r²SCAN run on PtFe3 (#139) finished: imaginary dielectric function ε2 (interband only) at 0.5 eV = 62, imaginary dielectric function ε2 (interband only) at 0.75 eV = 45, imaginary dielectric function ε2 (interband only) at 1 eV = 29, imaginary dielectric function ε2 (interband only) at 1.25 eV = 23, imaginary dielectric function ε2 (interband only) at 1.5 eV = 21, imaginary dielectric function ε2 (interband only) at 2 eV = 23